First-principles data

[r²SCAN] (010)-oriented Sc2CoSiGe surface in C2/m, 5.9 Å film: mean distance to the nearest neighbour = 2.443 Å, distance between the film's outermost nuclei = 4.127 Å, shortest distance between two atoms = 2.136 Å
[GGA-PBEsol] Pd8Te, (110) surface slab, about 12 Å thick, with Pt for the outermost Pd: mean distance to the nearest neighbour = 2.714 Å, height between the outermost atoms = 9.760 Å, distance from a replaced site to the nearest atom of the rest of the film = 2.700 Å
[r²SCAN] (100)-oriented CoAu3Cu2Sn6 surface in C2/m, 13.0 Å film: mean distance to the nearest neighbour = 2.641 Å, distance between the film's outermost nuclei = 11.75 Å, shortest distance between two atoms = 2.542 Å
[r²SCAN] (11-20)-oriented YNbN2 surface in P63/mmc, 6.3 Å film: mean distance to the nearest neighbour = 2.116 Å, distance between the film's outermost nuclei = 5.151 Å, shortest distance between two atoms = 1.954 Å
[r²SCAN] Ti2TaRu6Al3 in P-3m1, (10-10) surface, 3.7 Å film: mean distance to the nearest neighbour = 2.445 Å, distance between the film's outermost nuclei = 2.535 Å, shortest distance between two atoms = 2.222 Å
[r²SCAN] (001)-oriented Zr6NbRh5 surface in Immm, 6.9 Å film: mean distance to the nearest neighbour = 2.779 Å, distance between the film's outermost nuclei = 4.682 Å, shortest distance between two atoms = 2.679 Å
[GGA-PBEsol] IrPt, (001) surface slab, about 8 Å thick, with Rh for the outermost Ir: mean distance to the nearest neighbour = 2.673 Å, height between the outermost atoms = 5.684 Å, distance from a replaced site to the nearest atom of the rest of the film = 2.663 Å
[GGA-PBEsol] CrNiN2 in I-42d, (110) surface, 6.1 Å film: mean distance to the nearest neighbour = 1.769 Å, distance between the film's outermost nuclei = 4.687 Å, shortest distance between two atoms = 1.658 Å
[GGA-PBEsol] ScTiCo2 in Fm-3m, (110) surface, 8.5 Å film: mean distance to the nearest neighbour = 2.444 Å, distance between the film's outermost nuclei = 6.918 Å, shortest distance between two atoms = 2.349 Å
[r²SCAN] (11-20)-oriented IrCu3 surface in R-3m, 5.2 Å film: mean distance to the nearest neighbour = 2.417 Å, distance between the film's outermost nuclei = 3.709 Å, shortest distance between two atoms = 2.401 Å
[r²SCAN] (11-20)-oriented Pd2NiSb6 surface in P-31m, 13.2 Å film: mean distance to the nearest neighbour = 2.574 Å, distance between the film's outermost nuclei = 12.23 Å, shortest distance between two atoms = 2.441 Å
[r²SCAN] (100)-oriented Ag2HgGeTe4 surface in I-42m, 9.5 Å film: mean distance to the nearest neighbour = 2.639 Å, distance between the film's outermost nuclei = 9.749 Å, shortest distance between two atoms = 2.544 Å
[HSE] (010)-oriented Ba2SrAl2As4 surface in C2/m, 6.2 Å film: mean distance to the nearest neighbour = 2.719 Å, distance between the film's outermost nuclei = 4.556 Å, shortest distance between two atoms = 2.465 Å
[r²SCAN] TaV2Fe3 in P4/mmm, (101) surface, 10.7 Å film: mean distance to the nearest neighbour = 2.367 Å, distance between the film's outermost nuclei = 9.781 Å, shortest distance between two atoms = 2.224 Å
[GGA-PBEsol] (100)-oriented ThCr2Si2-type ErFe2Ge2 surface in I4/mmm, 5.9 Å film (remark: doubtful): mean distance to the nearest neighbour = 2.418 Å, distance between the film's outermost nuclei = 4.335 Å, shortest distance between two atoms = 2.235 Å
[r²SCAN] (100)-oriented SrHfPt surface in P4/nmm, 4.7 Å film: mean distance to the nearest neighbour = 2.692 Å, distance between the film's outermost nuclei = 3.189 Å, shortest distance between two atoms = 2.507 Å
[r²SCAN] (11-20)-oriented V2ZnN surface in R-3m, 7.1 Å film: mean distance to the nearest neighbour = 2.092 Å, distance between the film's outermost nuclei = 6.075 Å, shortest distance between two atoms = 1.850 Å
[r²SCAN] Pd4Au3Sn in I4/mmm, (100) surface, 4.2 Å film: mean distance to the nearest neighbour = 2.710 Å, distance between the film's outermost nuclei = 2.733 Å, shortest distance between two atoms = 2.671 Å
[r²SCAN] (10-10)-oriented La3Pt2NiIn3 surface in P-62m, 6.6 Å film: mean distance to the nearest neighbour = 2.843 Å, distance between the film's outermost nuclei = 5.124 Å, shortest distance between two atoms = 2.627 Å
[r²SCAN] (001)-oriented Ti3Cu2O surface in P4132, 5.0 Å film: mean distance to the nearest neighbour = 2.129 Å, distance between the film's outermost nuclei = 4.030 Å, shortest distance between two atoms = 1.929 Å
[HSE] Be2HgZnSe4 in Cm, (010) surface, 5.8 Å film: mean distance to the nearest neighbour = 2.263 Å, distance between the film's outermost nuclei = 4.588 Å, shortest distance between two atoms = 2.161 Å
[r²SCAN] (110)-oriented TiNb2Mo3 surface in Amm2, 7.8 Å film: mean distance to the nearest neighbour = 2.598 Å, distance between the film's outermost nuclei = 6.363 Å, shortest distance between two atoms = 2.475 Å
[r²SCAN] (110)-oriented Ti5Mn4Co surface in P4/mmm, 8.3 Å film (remark: doubtful): mean distance to the nearest neighbour = 2.562 Å, distance between the film's outermost nuclei = 6.866 Å, shortest distance between two atoms = 2.412 Å
[GGA-PBEsol] YAlSi, (110) surface slab, about 7 Å thick (on the ordered crystal's own axes), with Cd for the outermost Al: mean distance to the nearest neighbour = 2.590 Å, height between the outermost atoms = 5.838 Å, distance from a replaced site to the nearest atom of the rest of the film = 2.563 Å
[HSE] (11-20)-oriented NiAs-type magnesium telluride surface, 12.5 Å film: mean distance to the nearest neighbour = 2.863 Å, distance between the film's outermost nuclei = 13.45 Å, shortest distance between two atoms = 2.861 Å
[GGA-PBEsol] Ti7Nb3 in C2/m, (010) surface, 9.2 Å film: mean distance to the nearest neighbour = 2.650 Å, distance between the film's outermost nuclei = 6.804 Å, shortest distance between two atoms = 2.593 Å
[r²SCAN] (101)-oriented CaRhSi surface in P4/nmm, 14.0 Å film: mean distance to the nearest neighbour = 2.550 Å, distance between the film's outermost nuclei = 13.50 Å, shortest distance between two atoms = 2.301 Å
[r²SCAN] (010)-oriented CrIrNi surface in P21/m, 4.2 Å film: mean distance to the nearest neighbour = 2.396 Å, distance between the film's outermost nuclei = 2.030 Å, shortest distance between two atoms = 2.283 Å
[GGA-PBEsol] Mg3La2Pd2, (100) film, about 14 Å thick (on the ordered crystal's own axes), with Ce for the outermost La: mean distance to the nearest neighbour = 2.775 Å, height between the outermost atoms = 12.46 Å, distance from a replaced site to the nearest atom of the rest of the film = 2.803 Å
[r²SCAN] (100)-oriented CoCu4Al5 surface in C2/m, 10.0 Å film: mean distance to the nearest neighbour = 2.397 Å, distance between the film's outermost nuclei = 9.527 Å, shortest distance between two atoms = 2.295 Å
[HSE] (11-20)-oriented Mg2CdZnTe4 surface in R3m, 9.0 Å film: mean distance to the nearest neighbour = 2.707 Å, distance between the film's outermost nuclei = 7.493 Å, shortest distance between two atoms = 2.596 Å
[HSE] (11-20)-oriented CsAcTe2 surface in R-3m, 4.8 Å film: mean distance to the nearest neighbour = 3.341 Å, distance between the film's outermost nuclei = 2.795 Å, shortest distance between two atoms = 3.168 Å